First-principles data

PBEsol run on α-cristobalite SiO2(101) with 4.9 single silanols per nm², band of the bend of CH bonded to two C (mixed with the C-C stretch of CH bonded to two C; the highest in wavenumber of 8 such; one mode per cell) at the reacting site after the step O-H* + SiPh(OMe)3 → O-SiPh(OMe)2* + MeOH, 1.6 nm² cell (remark: such values missed their lab check in r2SCAN+rVV10; another conformer than in r2SCAN+rVV10; the product may have lower forms) finished: harmonic frequency = 1415 cm^-1